{"compound": "H-transfer step from adsorbed CH3CHCH to the Rh(211) surface, CH3CHCH* → CH3CCH* + H*", "method": "r2SCAN+rVV10//rev-vdW-DF2", "remark": "the same calculation in rev-vdW-DF2 missed its lab check; the slab's lower magnetic state isn't used", "activation energy (E_a) relative to the adsorbed reactant state [eV]": 0.26}
{"compound": "the reaction Al(CH3)2I* → Al(CH3)I* + CH3* on Cu(111)", "method": "rev-vdW-DF2", "remark": "this method missed its lab check", "activation energy (E_a) relative to the adsorbed reactant state [eV]": 0.65, "saddle-point energy with respect to the gaseous reactant [eV]": -0.99}
{"compound": "the reaction SiH3CH3* → CH3* + SiH3* on Ni-terminated δ-Ni2Si(100) (axes b < a < c)", "method": "RPBE//rev-vdW-DF2", "remark": "it probably has a faster way to split; an earlier saddle may be higher", "activation energy (E_a) relative to the adsorbed reactant state [eV]": 1.12, "saddle-point energy with respect to the gaseous reactant [eV]": 0.07}
{"compound": "H atom transfer from adsorbed SiHF3 to the Si-terminated (112) surface of tetragonal WSi2, leaving SiF3*", "method": "rev-vdW-DF2", "remark": "this method missed its lab check", "activation energy (E_a) relative to the adsorbed reactant state [eV]": 0.59, "saddle-point energy with respect to the gaseous reactant [eV]": 0.36}
{"compound": "the reaction CH2CHC* → CHCHC* + H* on Ru(10-11)", "method": "RPBE//rev-vdW-DF2", "activation energy (E_a) relative to the adsorbed reactant state [eV]": 0.35}
{"compound": "dissociation of CH3CCH* into CH3CC* and H* on N-terminated ε-TaN(10-11)", "method": "rev-vdW-DF2", "remark": "this method missed its lab check", "activation energy (E_a) relative to the adsorbed reactant state [eV]": 1.31, "saddle-point energy with respect to the gaseous reactant [eV]": -2.22}
{"compound": "H atom transfer from adsorbed CH2C to the Si-terminated (112) surface of tetragonal MoSi2, leaving CHC*", "method": "r2SCAN+rVV10//rev-vdW-DF2", "remark": "the same calculation in rev-vdW-DF2 missed its lab check; the surface itself rearranges", "activation energy (E_a) relative to the adsorbed reactant state [eV]": 1.57}
{"compound": "reaction Zr(CH3)(Cp)* → Zr(CH3)* + (Cp)* on Si-terminated ZrSi2(021) (axes c < a < b)", "method": "r2SCAN+rVV10//rev-vdW-DF2", "remark": "the same calculation in rev-vdW-DF2 missed its lab check", "activation energy (E_a) relative to the adsorbed reactant state [eV]": 2.28}
{"compound": "Ti(NH3)Cl* → TiCl* + NH3* on N/Ti-terminated TiN(100)", "method": "rev-vdW-DF2", "remark": "this method missed its lab check", "activation energy (E_a) relative to the adsorbed reactant state [eV]": 0.57}
{"compound": "reaction Al(CH3CH(CH2)CH3)(EtCp)* → Al(CH3CH(CH2)CH3)* + (EtCp)* on Al/Ir-terminated IrAl(110)", "method": "rev-vdW-DF2", "remark": "this method missed its lab check", "activation energy (E_a) relative to the adsorbed reactant state [eV]": 0.27}
{"compound": "B-transfer step from adsorbed BBB to the Mo(110) surface, BBB* → B2* + B*", "method": "r2SCAN+rVV10//rev-vdW-DF2", "remark": "the same calculation in rev-vdW-DF2 missed its lab check; a much lower path may exist", "activation energy (E_a) relative to the adsorbed reactant state [eV]": 1.27}
{"compound": "elementary step SiO* → O* + Si* on C54-TiSi2(111) with Si termination", "method": "rev-vdW-DF2", "remark": "this method missed its lab check", "activation energy (E_a) relative to the adsorbed reactant state [eV]": 0.32, "saddle-point energy with respect to the gaseous reactant [eV]": -1.96}
{"compound": "*CH3F → *CH3 + *F on the Al/Co-terminated CoAl(110) facet", "method": "r2SCAN+rVV10//rev-vdW-DF2", "remark": "the same calculation in rev-vdW-DF2 missed its lab check; the energy of spin polarization is rev-vdW-DF2's; the slab's lower magnetic state isn't used", "activation energy (E_a) relative to the adsorbed reactant state [eV]": 1.01, "saddle-point energy with respect to the gaseous reactant [eV]": 0.77}
{"compound": "the reaction CNH* → NH* + C* on Sc/Si-terminated ScSi(010) (axes c < a < b)", "method": "RPBE//rev-vdW-DF2", "remark": "the program warned about an electronic state", "activation energy (E_a) relative to the adsorbed reactant state [eV]": 1.16}
{"compound": "reaction Cu(hfac)(vtms)* → Cu(CF3C(O)CC(CF3)O)(vtms)* + H* on Al-terminated θ-CuAl2(001) precovered with 5.5 CH3 per nm²", "system": "1.83 nm² cell, hfac: hexafluoroacetylacetonate, vtms: vinyltrimethylsilane, SiC5H12", "method": "RPBE//rev-vdW-DF2", "remark": "the surface itself rearranges; the layer rearranges into a higher form than its reference, and a lower one may exist; it may split as it lands; the reactant is unbound in this method, so this means little", "activation energy (E_a) relative to the adsorbed reactant state [eV]": 2.11}
{"compound": "the reaction IrCp(CO)2* → Ir(cyclo[CCHCHCHCH])(CO)2* + H* on Ir(211)", "method": "r2SCAN+rVV10//rev-vdW-DF2", "remark": "the same calculation in rev-vdW-DF2 missed its lab check; a pose with a barely broken bond is lower; it probably has a faster way to split", "activation energy (E_a) relative to the adsorbed reactant state [eV]": 0.69}
{"compound": "*CH3CH2CH2CH → *CH3CH2CH2C + *H on the Co/Si-terminated CoSi(100) facet", "method": "RPBE//rev-vdW-DF2", "activation energy (E_a) relative to the adsorbed reactant state [eV]": 0.90}
{"compound": "H atom transfer from adsorbed CH3C(CH)OH to the Al-terminated RuAl(100) surface, leaving CH3C(CH)O*", "method": "optB88-vdW//rev-vdW-DF2", "remark": "the same calculation in rev-vdW-DF2 missed its lab check", "activation energy (E_a) relative to the adsorbed reactant state [eV]": 0.41}
{"compound": "reaction RhCp(CO)2* → Rh(cyclo[CCHCHCHCH])(CO)2* + H* on Si-terminated MnP-type RhSi(011) (axes b < a < c)", "method": "rev-vdW-DF2", "remark": "this method missed its lab check", "activation energy (E_a) relative to the adsorbed reactant state [eV]": 1.40, "saddle-point energy with respect to the gaseous reactant [eV]": -0.57}
{"compound": "decomposition of surface-bound SiF2CH3 to CH3* and SiF2* on Ru/Si-terminated CsCl-type RuSi (110)", "method": "rev-vdW-DF2", "remark": "this method missed its lab check", "activation energy (E_a) relative to the adsorbed reactant state [eV]": 0.98}
{"compound": "reaction Ni(CH2CHCH2)(Cp)* → Ni(CH2CCH2)(Cp)* + H* on Si-terminated NiSi2(111)", "method": "RPBE//rev-vdW-DF2", "remark": "only an estimate, as no saddle converged", "activation energy (E_a) relative to the adsorbed reactant state [eV]": 1.03, "saddle-point energy with respect to the gaseous reactant [eV]": 0.58}
{"compound": "the reaction C2H5* → CH3* + CH2* on W(110)", "method": "r2SCAN+rVV10//rev-vdW-DF2", "remark": "the same calculation in rev-vdW-DF2 missed its lab check", "activation energy (E_a) relative to the adsorbed reactant state [eV]": 1.25}
{"compound": "*CCHCHCHC → *CCHCHCC + *H on the Al/Ni-terminated NiAl(110) facet", "method": "rev-vdW-DF2", "remark": "this method missed its lab check; a much lower path may exist", "activation energy (E_a) relative to the adsorbed reactant state [eV]": 2.03}
{"compound": "the reaction Hf(HI)(NH)* → Hf(NH)* + HI* on Hf/N-terminated HfN(100)", "method": "r2SCAN+rVV10//rev-vdW-DF2", "remark": "the same calculation in rev-vdW-DF2 missed its lab check; the program warned about an electronic state; freeing the products takes more than this barrier; a reactant or product has no intact minimum; further bonds break past the saddle", "activation energy (E_a) relative to the adsorbed reactant state [eV]": 0.59}